Formula & Space group & Theory & Lowest zone-centre optic mode frequency (negative when imaginary) [cm⁻¹] \\
\hline
Ti2ZrS4Se2 & P3m1 & r2SCAN+D3(BJ) & 26.04 \\